Calculated properties

Calculations on Mg substituting for Mo in β-MoB2 (space group R-3m) (1 in 8) with OFR2 yield a mean density of states in a window of roughly ±0.4 eV centred on EF of 0.234 states/eV per atom.